Calculated properties

According to rev-vdW-DF2//r²SCAN+rVV10, the reaction MoO2Cl2 → MoO2Cl* + Cl* at a full inhibitor layer of pinacolborane (bound by HBpin → BC6H12O2* + ½ H2; 2.6 per nm²), less one molecule per cell, on bare Mo(110) (1.54 nm² cell) (remark: not checked against measurements) has a reaction energy to the adsorbed products, relative to the separated reactants of -5.21 eV. At the transition-state theory on r²SCAN+rVV10 level, bis(acetylacetonato)dicarbonylruthenium adsorbed on clean TiN (100) facet (surface cell area 1.78 nm²) (remark: not checked against measurements; the adsorbed molecule has a nearly broken bond) shows an Arrhenius activation energy for molecular desorption (250 °C) of 3.68 eV, a log10 of the pre-exponential for desorption of the adsorbed molecule without reaction, in s⁻¹, at 250 °C of 19.8, a log10[k_des,mol (s⁻¹)] at 150 °C of -24.0, a log10[k_des,mol (s⁻¹)] at 250 °C of -15.6, a log10[k_des,mol (s⁻¹)] at 350 °C of -9.9 and a log10[k_des,mol (s⁻¹)] at 450 °C of -5.9. At the HSE06-D3(BJ)//r²SCAN+rVV10 level, the reaction GaCl3 → GaCl2* + Cl* at a full inhibitor layer of aniline (bound by aniline + OH* → C6H6N* + H2O; 4.2 per nm²) on a-HfO₂ with an OH site density of 6.7 sites/nm² (surface cell area 1.19 nm²) (remark: not checked against measurements; from a constrained structure, not a true saddle; one patch of a glass that a learned potential made; the constraint may raise the top) shows a ΔE‡ relative to the separated reactants of -0.19 eV, an activation energy Ea referenced to the adsorbed state of 0.95 eV and an inhibitor-induced shift in transition-state energy (inhibited minus uninhibited surface, each at its best site) of 1.63 eV. According to optB88-vdW//r²SCAN+rVV10, the reaction AlH3(NMe3) → AlH2(NMe3)* + H* (AlH3(NMe3) = trihydrido(trimethylamine)aluminium) at a full inhibitor layer of aniline (bound by aniline → C6H6N* + ½ H2; 5.4 per nm²) on pristine Cu(111) (surface cell area 1.48 nm²) (remark: not checked against measurements; a lower path may exist; from a constrained structure, not a true saddle) has a ΔE‡ relative to the separated reactants of 3.33 eV and an activation energy Ea referenced to the adsorbed state of 3.77 eV. According to ωB97M-V//r²SCAN+rVV10, the reaction Ru(CO)3(tmm·H)* + H2 → Ru(CO)2(tmm·H)(H2)* + CO on Si(100)-(2×1), with one H on each dimer atom, carrying the product of Si-H* + Ru(tmm)(CO)3 → Si-Ru(CO)3(tmm·H)* (surface cell area 1.18 nm²) (remark: not checked against measurements; from a constrained structure, not a true saddle; the precursor's own reaction is doubtful) has a ΔE‡ relative to the separated reactants of 1.21 eV. According to transition-state theory on r²SCAN+rVV10, (cyclopentadienyl)tris(dimethylamido)hafnium adsorbed on a full inhibitor layer of (dimethylamino)dimethyl(octyl)silane (bound by SiMe2(nOct)(NMe2) → SiC11H26N* + CH3*; 1.3 per nm²) on pristine W(110) (A = 1.48 nm², P = 10 Pa) (remark: not checked against measurements; with estimated vibrations) has a log10(equilibrium coverage) of the molecularly adsorbed species at 250 °C, as a fraction of sites and with reactions neglected of -6.9. According to rev-vdW-DF2//r²SCAN+rVV10, the reaction SiMe2(NMe2)2 → SiMe2(NMe2)* + NMe2* (with one of the surface's OH pulled off it and onto the Si in the product's settled form, so that the unit has no bond to the surface; SiMe2(NMe2)2 = bis(dimethylamino)dimethylsilane) on amorphous Al2O3 with 7.2 OH per nm² (1.11 nm² cell) (remark: not checked against measurements; a product has no bond to the surface, and might desorb; one patch of a glass that a learned potential made; other bonds change too; the slab has a lower form) has a ΔE_rxn (separated reactants → adsorbed products, surface annealed) of -1.28 eV. According to transition-state theory on HSE06-D3(BJ)//r²SCAN+rVV10, the reaction O-[C10H23Si]* + HfCp(NMe2)3 → O-Hf(C5H5)(NMe2)2* + [C10H23Si]NMe2 (HfCp(NMe2)3 = (cyclopentadienyl)tris(dimethylamido)hafnium) at a full inhibitor layer of (dimethylamino)dimethyl(octyl)silane (bound by SiMe2(nOct)(NMe2) + H* → SiC10H23* + C2H7N; 2.8 per nm²), less one molecule per cell, on a-SiO₂ with an OH site density of 4.1 sites/nm² (A = 1.45 nm², P = 10 Pa) (remark: not checked against measurements; one patch of a glass that a learned potential made; the reference layer relaxed to a lower form; the slab has a lower form; with estimated vibrations) has a log10 k_fwd (k_fwd in s⁻¹, adsorbed reactant) at 250 °C of -20.2. At the transition-state theory on r²SCAN+rVV10 level, H2O adsorbed on a full inhibitor layer of trimethoxy(propyl)silane (bound by Si(nPr)(OMe)3 → SiC6H15O3* + ½ H2; 1.8 per nm²) on pristine Pt(111) (surface cell area 1.67 nm²) (remark: this method missed its lab check on layers' densities and losses) shows an Arrhenius activation energy for molecular desorption (250 °C) of 0.51 eV, a log10 of the pre-exponential for desorption of the adsorbed molecule without reaction, in s⁻¹, at 250 °C of 15.7, a log10[k_des,mol (s⁻¹)] at 150 °C of 9.6, a log10[k_des,mol (s⁻¹)] at 250 °C of 10.8, a log10[k_des,mol (s⁻¹)] at 350 °C of 11.5 and a log10[k_des,mol (s⁻¹)] at 450 °C of 12.1. According to transition-state theory on r²SCAN+rVV10, the reaction Mo(NtBu)2(NMe2)2 → Mo(NtBu)2(NMe2)* + NMe2* (Mo(NtBu)2(NMe2)2 = bis(tert-butylimido)bis(dimethylamido)molybdenum) on bare Co(0001) (1.47 nm² cell, gas at 10 Pa) (remark: this method missed its lab check on sticking probabilities; from a constrained structure, not a true saddle; with estimated vibrations) has a log10 of the pre-exponential factor for the reaction from the adsorbed state in s⁻¹ at 250 °C of 12.1 and a log10 k_fwd (k_fwd in s⁻¹, adsorbed reactant) at 250 °C of 10.3. At the transition-state theory on ωB97M-V//r²SCAN+rVV10 level, H2 adsorbed on hydroxylated monoclinic ZrO2(-111), with 4.5 bridging OH per nm², carrying the product of Mo(PhEt)2 → Mo(PhEt)* + PhEt (A = 1.33 nm², P = 10 Pa) (remark: not checked against measurements; the precursor's own reaction is doubtful) shows a log10(equilibrium coverage) of the molecularly adsorbed species at 250 °C, as a fraction of sites and with reactions neglected of -7.7. At the transition-state theory on rev-vdW-DF2//r²SCAN+rVV10 level, the reaction Si-H* + GeCl4 → Si-Cl* + GeHCl3 on Si0.5Ge0.5(100)-(2×1), with one H on each dimer atom (1.22 nm² cell, gas at 10 Pa) (remark: this method missed its lab check on sticking probabilities; one random arrangement of the alloy; with estimated vibrations) shows a log10 of net reaction events per site per second at 150 °C, disregarding competing reactions of -9.9, a log10 of net reaction events per site per second at 250 °C, disregarding competing reactions of -7.9, a log10 of net reaction events per site per second at 350 °C, disregarding competing reactions of -6.5 and a log10 of net reaction events per site per second at 450 °C, disregarding competing reactions of -5.5. At the transition-state theory on rev-vdW-DF2//r²SCAN+rVV10 level, the reaction [C12H28NSi]* + HfCl4 → Cl* + [C12H28NSi]HfCl3* at a full inhibitor layer of (dimethylamino)dimethyl(octyl)silane (bound by SiMe2(nOct)(NMe2) → SiC12H28N* + ½ H2; 1.9 per nm²), less one molecule per cell, on pristine Ru(0001) (A = 1.57 nm², P = 10 Pa) (remark: not checked against measurements; from a constrained structure, not a true saddle; the reference layer relaxed to a lower form; with estimated vibrations) shows a log10 k_fwd (k_fwd in s⁻¹, adsorbed reactant) at 250 °C of 4.8. According to r²SCAN+rVV10, the reaction Ru(EtCp)2 → C14H17Ru* + H* (by C-H scission; Ru(EtCp)2 = bis(ethylcyclopentadienyl)ruthenium) at a full inhibitor layer of bis(dimethylamino)dimethylsilane (bound by SiMe2(NMe2)2 + H* → SiC4H12N* + C2H7N; 1.9 per nm²), less one molecule per cell, on disordered RuO₂ adlayer on Ru(0001) with surface OH coverage of 3.8 per nm² (model of native RuOx on Ru) (surface cell area 1.57 nm²) (remark: an unconfirmed saddle; one patch of a glass that a learned potential made) has a d(H–O) of the reacting pair at the TS of 1.21 Å, a d(C–H) of the reacting pair at the TS of 1.40 Å and a d(C–Ru) of the reacting pair at the TS of 2.51 Å. According to transition-state theory on rev-vdW-DF2//r²SCAN+rVV10, the reaction O-H* + Ru(EtCp)(NC4H4) → O-Ru(EtCp)* + pyrrole (Ru(EtCp)(NC4H4) = (ethylcyclopentadienyl)(pyrrolyl)ruthenium) on amorphous TiO2 with 4.1 OH per nm² (1.46 nm² cell, gas at 10 Pa) (remark: this method missed its lab check on sticking probabilities; one patch of a glass that a learned potential made) has a log10 of the probability of reaction per gas-surface collision at 250 °C of -1.0. At the transition-state theory on optB88-vdW//r²SCAN+rVV10 (no better than guessing on published processes) level, the initial uptake of (1,3-cyclohexadiene)(p-cymene)ruthenium with no inhibitor on bare Pt(111) surface relative to amorphous SiO₂ with 4.1 OH nm⁻² (p_precursor = 10 Pa) (remark: r2SCAN+rVV10 missed its lab check on sticking probabilities; first steps on ideal surfaces, not a film's selectivity; one patch of a glass that a learned potential made; the limits are for a further step that takes 1 s or no time; the slab has a lower form; this approach missed its lab check on selectivity; uptake on Pt(111) may be too high; uptake on SiO2 may be too low) shows a log10 uptake-rate ratio, Pt(111) over SiO₂, at 150 °C (lower bound) of 0.0, a log10 uptake-rate ratio, Pt(111) over SiO₂, at 250 °C (lower bound) of 0.0, a log10 uptake-rate ratio, Pt(111) over SiO₂, at 350 °C (lower bound) of 0.4, a maximum log10 ratio of uptake rates, Pt(111) over SiO₂, at 150 °C (upper bound) of 4.1, a maximum log10 ratio of uptake rates, Pt(111) over SiO₂, at 250 °C (upper bound) of 7.2 and a maximum log10 ratio of uptake rates, Pt(111) over SiO₂, at 350 °C (upper bound) of 8.7.